DFT results

Q: What does DFT (PBEsol) give for Sc8VCu2 in C2/m?
A: The density ρ is 4.020 g cm⁻³, the ⟨dNN⟩ is 2.631 Å, the lattice parameter a is 15.78 Å, the lattice parameter b is 4.725 Å, the lattice parameter c is 6.312 Å and the lattice angle β of the conventional cell is 109.3 °.